Simulation summary

According to r²SCAN, an H atom (neighbours Zn at 1.82 Å (which has 5 O), In at 1.93 Å (4 O); nearest O at 2.48 and 2.50 Å) at interstitial H (charge -1; as H on metal; nearest metals Zn at 1.8 Å, In at 1.9 Å, Zn at 2.9 Å, Ga at 3.0 Å and Zn at 3.2 Å) in amorphous In-Ga-Zn oxide (In:Ga:Zn = 1:1:2) (remark: such values missed their lab check, which had only other elements; a learned potential made the glass; usually not the lowest form at this charge) has a quadrupole coupling C_Q of ²H of 0.032 MHz and a field-gradient asymmetry η of 0.70. According to rev-vdW-DF2, an ordered monolayer of the phosphonic acid C8H19O3P (R-PO(OH)2 → RPO3H* + H*, R = octyl, H* on a surface anion) on pristine m-HfO2(-111) (2.29 molecules per square nanometre, with 1 in the computational cell) (remark: this kind of calculation missed its lab check; such tilts were far too large; protons moved, so the layer isn't quite the equation's product) has a tilt of the tails from the surface normal of 70 degrees. At the HSE06 on r2SCAN geometries level, an In atom (bonded to 6 O at 2.09 to 2.31 Å) in amorphous In-Ga-Zn oxide (In:Ga:Zn = 4:2:3) (defect-free, quenched sample 2) (remark: such values missed their lab check, which had only other elements; a learned potential made the glass) shows a quadrupole coupling C_Q of ¹¹⁵In of -157 MHz. According to rev-vdW-DF2, H substituting for one Cu atom in the first layer of the Cu(111) surface (H sits at the side of the vacancy, whose formation is included) (remark: metastable, as the impurity lies lower away from the site) has a height of H above the clean surface's top atoms of -1.09 Å, a displacement of H from the lattice site of 1.09 Å, a distance from H to the nearest Cu of 1.73 Å, a Bader charge of H of -0.19 e and a largest displacement of a host atom of 0.05 Å. At the r2SCAN ΔSCF on r2SCAN+rVV10 geometries level, a Ti atom (in C6H18N3Ti; bonded to 3 N, and to O of the surface) of the adsorbed product of the step O-H* + Ti(NMe2)4 → O-Ti(NMe2)3* + HNMe2 on hydroxylated anatase TiO2(001), with 4.7 terminal OH per nm² (coverage 0.78 per nm²) (remark: its lab check passed, but had no case like this; the real surface's full reconstruction is left out; the product may have lower forms; less sure for a transition metal in a compound) shows a core-level Ti 2p3/2 binding-energy shift (relative to the substrate's own line) of -2.49 eV, an initial-state part of the Ti 2p3/2 shift (relative to the substrate's own line) of -2.75 eV and a final-state (screening) part of the Ti 2p3/2 shift (relative to the substrate's own line) of 0.26 eV. According to r2SCAN+rVV10, single Mo atom on freestanding monolayer 1H-WS2 with one W and three adjacent S atoms removed from the upper face (at its most stable site) has a height above the sheet's mid-plane of -0.09 Å, a Bader charge of Mo of 0.83 e, a Hirshfeld moment of Mo of 0.00 μB, a net spin moment of 0 μB, a shortest Mo-S distance of 2.36 Å and a shortest Mo-W distance of 3.06 Å. According to r2SCAN on HSE06 geometries, a nearest-neighbor Ge_Si–O_N pair in β-Si3N4 (charge 0, spin 1/2, on the N site with 3 Si at a mean 1.73 Å, about Cs symmetry, nucleus: O with 2 Si at 1.64 Å, part of the defect, 3.21 Å from the atom with the most spin) (remark: this charge is never the stable one) has a quadrupole coupling eQVzz/h of ¹⁷O of -5.50 MHz and a net spin on the atom (in its Voronoi cell) of 0.000 electrons. At the BEEF-vdW on rev-vdW-DF2 geometries level, an ordered monolayer of the thiol C6H6S (R-SH → RS* + H*, R = phenyl, H* on a surface anion) on bare monoclinic ZrO2(-111) (2.25 molecules per nm², 1 per cell) (remark: not checked against measurements) shows a reaction energy per molecule (from the uncoated surface and the gas, negative if favourable) of -1.39 eV. According to r²SCAN, an O atom (bonded to 1 In, 2 Ga and 1 Zn; 3.52 Å from the defect) at interstitial H (charge +1; as a hydroxyl; nearest metals Ga at 2.4 Å, Zn at 2.6 Å, In at 2.7 Å, Ga at 2.8 Å and In at 2.9 Å) in amorphous oxide with a metal composition of In:Ga:Zn = 2:2:1 (remark: not checked against measurements; a learned potential made the glass; without the cell's charged background, about 0.2 eV higher per unit of positive charge; with the core hole its sign may differ) has an initial-state O 1s binding-energy shift (relative to its element's mean in the defect-free film) of 0.24 eV and an initial-state O 1s binding-energy shift (relative to the same atom without the defect) of -0.05 eV. According to LAK on r2SCAN geometries, an O atom (bonded to 1 Ga and 2 Zn; 2.37 Å from the defect) at interstitial H (charge +1; as a hydroxyl; nearest metals In at 2.6 Å, In at 2.7 Å, Zn at 2.8 Å, Zn at 3.0 Å and In at 3.1 Å) in reduced-density amorphous InGaZnO4 (ρ = 5.53 g cm⁻³) (remark: such values missed their lab check; a learned potential made the glass) has a quadrupole coupling C_Q of ¹⁷O of 4.75 MHz. At the RPBE//rev-vdW-DF2 level, the Mo2N(001) slab (β phase, Mo/N termination) with MoF6 adsorbed (remark: the same calculation in rev-vdW-DF2 missed its lab check on binding energies) shows a harmonic free energy of adsorption at 10 Pa (200 °C) of -1.31 eV, a harmonic free energy of adsorption at 10 Pa (300 °C) of -1.06 eV and a harmonic free energy of adsorption at 10 Pa (400 °C) of -0.80 eV. According to HSE06 on r2SCAN geometries, an O atom (neighbours Ga at 1.79 Å (which has 4 O), Ga at 1.86 Å (3 O), Ga at 1.89 Å (4 O); 2.98 Å from the defect) at an O vacancy (charge +1; the missing O was bonded to 3 Ga; nearest metals Ga at 1.8 Å, Ga at 2.1 Å, Ga at 3.0 Å, Ga at 3.2 Å and Ga at 3.3 Å) in amorphous Ga2O3 (remark: a learned potential made the glass; this form is never the stable one in HSE06) has a net s spin on the atom (in its PAW sphere) of 0.005 electrons and a net p spin on the atom (in its PAW sphere) of 0.036 electrons. According to PBEsol ΔSCF on r2SCAN+rVV10 geometries, a Cl atom (bonded to H, and to Ru of the surface) of intact adsorbed HCl on adsorbate-free Ru(0001) (adsorbed at a surface density of 0.99 × 10¹⁴ per cm²) (remark: not checked against measurements; at best metastable, as a reacted form is lower) has a core-level Cl 2p3/2 binding-energy shift (relative to Cl bonded to H in gaseous HCl, after adding the adsorbate-free surface's work function) of -1.85 eV. At the HSE06 level, a Si dangling bond, Si_3 backbonds, near the SiO2/Si0.75Ge0.25(001) interface with Si0.75Ge0.25 pseudomorphic to Si (0.8 Å into the Si0.75Ge0.25 from interface 2, total charge +1, reaction: Si-H → bare Si + H in a nearby bond) (remark: one path at one site in one model; the products have a lower arrangement; this method missed its lab check) shows a reverse barrier of 0.64 eV. At the ωB97M-V//ωB97X-D3(BJ) level, the gas-phase dissociative ionization e⁻ + C6HF5 → C6HF4⁺ (SMILES Fc1[c]cc(F)c(F)c1F) + F + 2 e⁻ (parent molecule: pentafluorobenzene) shows a thermochemical threshold energy at 0 K of 14.83 eV. At the r²SCAN level, (110) cleavage of InSb in F-43m (interlayer spacing 2.32 Å at the cut, mixed In/Sb termination on both faces) shows a traction (at a rigid opening of 0.15 Å) of 4.46 GPa, a traction (at a rigid opening of 0.3 Å) of 7.28 GPa, a traction (at a rigid opening of 0.45 Å) of 8.86 GPa, a traction (at a rigid opening of 0.6 Å) of 9.53 GPa, a traction (at a rigid opening of 0.69 Å) of 9.64 GPa and a traction (at a rigid opening of 0.8 Å) of 9.49 GPa. At the r2SCAN+rVV10 level, an Al atom (bonded to 3 C, and to O of the surface) of intact adsorbed AlMe3 on clean (100)-oriented MgO surface (adsorbed at a surface density of 0.71 × 10¹⁴ per cm²) shows a shortest bond length Al-C of 1.99 Å, a longest bond length Al-C of 2.01 Å, a bond length Al-O (to the surface) of 1.86 Å and a height above the adsorbate-free surface's top heavy atom of 2.1 Å. According to rev-vdW-DF2, the reaction C2H2* → 2 CH* on Si-terminated C49-TiSi2(021) (axes a < c < b) (remark: this method missed its lab check) has an activation barrier from the adsorbed reactant of 0.68 eV and an energy of the transition state relative to the gas-phase reactant of -1.73 eV. At the r2SCAN+rVV10 level, Cl on an outer site of N in free-standing monolayer MoSi2N4 (remark: an unsure charge correction; such values missed their lab check) shows a transition level above valence band (+2/0) of -0.46 eV, a transition level below conduction band (+2/0) of 2.36 eV, a transition level relative to the vacuum level (+2/0) of -5.93 eV, a transition level above valence band (-1/-2) of 2.39 eV, a transition level below conduction band (-1/-2) of -0.48 eV and a transition level relative to the vacuum level (-1/-2) of -3.09 eV. At the ωB97M-V//r2SCAN+rVV10 with a CCSD(T) cluster correction level, the etch step (*O)3SiH + H2O(g) → (*O)2SiH(OH) + *OH (H2O breaking the Si-O back bond) on α-cristobalite SiO2(101) with 4.9 single Si-OH groups per nm² (cell area 1.63 nm²) (remark: not checked against measurements) shows an adsorption energy before reaction (negative if bound) of -0.62 eV and a reaction energy (from the separated reactants to the product) of 0.45 eV. According to ωB97X-D3(BJ), the reactant complex (RC) for the addition reaction WOF4 + N2H4 → W(NH2NH)(OH)F4 in the gas phase (total electron spin 0) has a H-N distance (bond that the reaction breaks) of 1.02 Å, a H-N Mayer bond order (bond that the reaction breaks) of 0.98, a W-N distance (bond that the reaction forms) of 2.23 Å, a W-N Mayer bond order (bond that the reaction forms) of 0.59, a H-O distance (bond that the reaction forms) of 2.42 Å and a H-O Mayer bond order (bond that the reaction forms) of 0.00. At the r2SCAN+rVV10 level, acetylacetone (enol) adsorbed on amorphous Al2O3 with 7.2 F per nm² (not dissociated, surface concentration 0.90E14 cm-2) (remark: one small patch, and a learned potential made the glass; the surface is metastable, as it has a lower form) shows a deformation energy of the surface of 1.22 eV, a deformation energy of the adsorbate of 1.07 eV, an interaction energy of the deformed adsorbate and surface of -4.25 eV and a nonlocal dispersion term of the adsorption energy of -0.38 eV. According to ωB97M-V//ωB97X-D3(BJ), gaseous OsF3 (name: osmium trifluoride) has a change in the cation's energy on relaxing from the neutral's geometry of -0.71 eV and a change in the anion's energy on relaxing from the neutral's geometry of -0.49 eV. According to r2SCAN with semicore states, a Ga atom (bonded to 5 O at 1.81 to 2.22 Å) in amorphous In-Ga oxide (In:Ga = 1:5) (defect-free, quenched sample 2) (remark: such values missed their lab check; a learned potential made the glass) has a quadrupole coupling C_Q of ⁷¹Ga of 27.4 MHz.